Simulation summary

Crystal	Symmetry	System	Theory	Result	measured
Hf3Ge2	P4/mbm	-	r²SCAN	mass per unit volume 12.06 g cm⁻³; E_compound − E_competing phases -15 meV per atom; cohesive energy (E_coh) 6.13 eV atom⁻¹; Fermi-level density of states 0.61 per eV per atom	-
TiVFeSb	F-43m	-	r²SCAN	mass per unit volume 7.48 g cm⁻³; E_compound − E_competing phases 272 meV per atom; cohesive energy (E_coh) 4.22 eV atom⁻¹; Fermi-level density of states 0.54 per eV per atom	-
GdClF	R3m	-	r2SCAN+rVV10	mass per unit volume 5.89 g cm⁻³; E_compound − E_competing phases 194 meV per atom; cohesive energy (E_coh) 5.17 eV atom⁻¹	-
rocksalt LuTe	Fm-3m	-	r2SCAN+rVV10	mass per unit volume 9.35 g cm⁻³; cohesive energy (E_coh) 4.81 eV atom⁻¹; Fermi-level density of states 0.528 per eV per atom	-
CsAlSbCl7	Cc	-	GGA-PBE	mass per unit volume 2.25 g cm⁻³; E_compound − E_competing phases 10 meV per atom; cohesive energy (E_coh) 3.16 eV atom⁻¹	-
LiV5O8	Pmna	-	r²SCAN	mass per unit volume 4.47 g cm⁻³; E_compound − E_competing phases 55 meV per atom; cohesive energy (E_coh) 5.98 eV atom⁻¹	-
EuNiAl4	Cmcm	-	r²SCAN	mass per unit volume 4.99 g cm⁻³; E_compound − E_competing phases 5 meV per atom; cohesive energy (E_coh) 4.03 eV atom⁻¹; Fermi-level density of states 0.36 per eV per atom	-
Ca3MnAgBi3	Cc	-	r2SCAN+rVV10	mass per unit volume 6.65 g cm⁻³; E_compound − E_competing phases 14 meV per atom; cohesive energy (E_coh) 3.32 eV atom⁻¹	-
Sc6ZnAlN2	Fm-3m	-	r²SCAN	mass per unit volume 3.82 g cm⁻³; E_compound − E_competing phases -12 meV per atom; cohesive energy (E_coh) 5.04 eV atom⁻¹; Fermi-level density of states 0.36 per eV per atom	-
Hf10Mo3Si	P63/mmc	-	r²SCAN	mass per unit volume 12.23 g cm⁻³; E_compound − E_competing phases 53 meV per atom; cohesive energy (E_coh) 6.25 eV atom⁻¹; Fermi-level density of states 0.88 per eV per atom	-
RbPdCrF6	F-43m	-	r2SCAN+U	mass per unit volume 4.33 g cm⁻³; E_compound − E_competing phases 38 meV per atom	-
Mn2F5	Imma	-	r2SCAN+U	mass per unit volume 3.28 g cm⁻³; E_compound − E_competing phases 9 meV per atom	Mn2F5 (phase not stated): density = 3.93 g/cm³ (powder, X-ray density from the cell, X-ray diffraction)
PBr4Cl3	P21/m	-	r2SCAN+D4	mass per unit volume 2.96 g cm⁻³; E_compound − E_competing phases -6 meV per atom	-
vacancy-ordered double perovskite Rb2PtI6	-	-	rev-vdW-DF2	mass per unit volume 5.35 g cm⁻³; E_compound − E_competing phases -45 meV per atom	-
CuInSnS4	Imma	-	r2SCAN+rVV10	mass per unit volume 4.91 g cm⁻³; E_compound − E_competing phases -27 meV per atom; cohesive energy (E_coh) 3.83 eV atom⁻¹	CuInSnS4 (cubic, Fd-3m): density = 4.906 g/cm³ (calculated from X-ray cell)
NbTcSi	P-62m	-	r²SCAN	mass per unit volume 8.22 g cm⁻³; E_compound − E_competing phases -102 meV per atom; cohesive energy (E_coh) 6.47 eV atom⁻¹; Fermi-level density of states 0.79 per eV per atom	-
Hg4SF2	Fmm2	-	r2SCAN+D4	mass per unit volume 9.88 g cm⁻³	-
FeCrI2F2	Pmna	-	r2SCAN+U	mass per unit volume 4.97 g cm⁻³; E_compound − E_competing phases 85 meV per atom	-
Cu2SeS3	Pm	-	r2SCAN+rVV10	mass per unit volume 4.94 g cm⁻³; E_compound − E_competing phases 20 meV per atom; cohesive energy (E_coh) 3.55 eV atom⁻¹; Fermi-level density of states 0.43 per eV per atom	-
tavorite-type Fe(SO4)F	C2/c	-	r²SCAN	mass per unit volume 3.43 g cm⁻³; E_compound − E_competing phases -6 meV per atom; cohesive energy (E_coh) 4.56 eV atom⁻¹	-
BaZr(BO3)2	R-3c	-	GGA-PBE	mass per unit volume 4.26 g cm⁻³; E_compound − E_competing phases -24 meV per atom; cohesive energy (E_coh) 6.87 eV atom⁻¹	-
TaFeGe	P4/nmm	-	r²SCAN	mass per unit volume 11.65 g cm⁻³; cohesive energy (E_coh) 5.77 eV atom⁻¹; Fermi-level density of states 0.40 per eV per atom	-
InOsTcO6	P-421m	-	r²SCAN	mass per unit volume 7.95 g cm⁻³; cohesive energy (E_coh) 5.24 eV atom⁻¹	-
Ti3Ir3Bi2Sb	P3m1	-	r2SCAN+D4	mass per unit volume 11.67 g cm⁻³; E_compound − E_competing phases 55 meV per atom	-
K2AgAuCl6	C2/m	-	r2SCAN+rVV10	mass per unit volume 3.72 g cm⁻³; E_compound − E_competing phases 3 meV per atom; cohesive energy (E_coh) 2.96 eV atom⁻¹	-
Bi4O5Se	P2/c	-	r2SCAN+D4	mass per unit volume 9.33 g cm⁻³; E_compound − E_competing phases 32 meV per atom	-
NaLaCl4	P3	no spin	r2SCAN+rVV10	mass per unit volume 3.53 g cm⁻³; cohesive energy (E_coh) 4.39 eV atom⁻¹	-
AcCl3	P63/m	-	r²SCAN	mass per unit volume 4.71 g cm⁻³; E_compound − E_competing phases -1463 meV per atom; cohesive energy (E_coh) 4.74 eV atom⁻¹	density = 4.81 g/cm³ (hexagonal, 293 K)
PbAu2O4	I41/a	-	r2SCAN+rVV10	mass per unit volume 11.20 g cm⁻³; E_compound − E_competing phases -103 meV per atom; cohesive energy (E_coh) 3.79 eV atom⁻¹	-
Ba2ScIrO6	Fm-3m	-	r²SCAN	mass per unit volume 7.47 g cm⁻³; E_compound − E_competing phases -97 meV per atom; cohesive energy (E_coh) 5.85 eV atom⁻¹; Fermi-level density of states 0.28 per eV per atom	-
MgB2O4	Pc	-	r²SCAN	mass per unit volume 3.13 g cm⁻³; cohesive energy (E_coh) 6.33 eV atom⁻¹	-
SrHgSn	P63mc	-	r²SCAN	mass per unit volume 7.70 g cm⁻³; E_compound − E_competing phases -33 meV per atom; cohesive energy (E_coh) 2.48 eV atom⁻¹; Fermi-level density of states 0.08 per eV per atom	-